DFT results

crystal & functional & remark & result \\
\hline
Pt-ended PtCoO$_2$(0001) with an Os(0001) overlayer & r2SCAN+rVV10 & - & work of separation 6.10 J/m²; work of adhesion (at most twice the metal's surface energy) 6.10 J/m²; contact angle 48 degrees; spacing 2.27 Å \\
P63/mmc AuSn(0001) on Immm CsO(010) & r2SCAN+rVV10 with HSE06 band edges & this method failed a lab check: a barrier's change between two metals on one substrate & electron barrier 2.38 eV; hole barrier 0.84 eV \\
monolayer Sb2Te3 on Cu(100) & r2SCAN+rVV10 & - & unrelaxed work of separation 1.244 J/m²; spacing 2.293 Å; work function of the contact 4.655 eV; change of vacuum level on adding the sheet -0.351 eV \\
4H-SiC/Zr$_{0.7}$Tm$_{0.3}$O$_{1.85}$ interface & r2SCAN with hybrid band edges & a learned potential made the glass; this method failed a lab check: barrier for electrons; 4f levels left out & electron barrier 0.375 eV \\
cubic RbF(100)/orthorhombic BaTiO$_3$(100) heterointerface & r2SCAN+rVV10 with HSE06 band edges & - & valence offset (film less substrate) -2.55 eV; conduction offset (film less substrate) 1.68 eV \\
hexagonal AgCoO$_2$(0001)/paraelectric BaAl$_2$O$_4$(0001) junction & r2SCAN+rVV10 & - & work of separation 1.44 J/m²; shortest distance across 2.03 Å; interface dipole 1.64 eV \\
rhombohedral Y$_6$WO$_{12}$(11$\bar{2}$0)/rhombohedral GeTe(11$\bar{2}$0) junction & r2SCAN+rVV10 & - & work of separation 0.88 J/m²; shortest distance across 1.83 Å; interface dipole -2.10 eV \\
tetragonal Zr$_5$Te$_4$(110)/perovskite GdGaO$_3$(001) junction & r2SCAN+rVV10 & this method failed a lab check: work of separation & work of separation 1.29 J/m² \\
ZrNi3 on α-Ga2O3(0001) & r2SCAN with HSE06 band edges & this method failed its lab check & electron barrier 0.06 eV; hole barrier 4.56 eV \\
Ti$_5$Si$_3$–Si(111) interface, with Ca segregation & r2SCAN with HSE06 band edges & this method failed its lab check & electron barrier 0.31 eV; hole barrier 0.81 eV \\
tetragonal AlInP$_2$(100) [zincblende (110)]/tetragonal InGaP$_2$(100) [zincblende (110)] junction & r2SCAN+rVV10 & - & work of separation 2.09 J/m²; shortest distance across 2.36 Å; interface dipole -0.12 eV \\
ilmenite-type CaSnO$_3$(01$\bar{1}$2)/cubic GaP(110) junction & r2SCAN+rVV10 & - & work of separation 1.25 J/m²; shortest distance across 1.91 Å; interface dipole -1.85 eV \\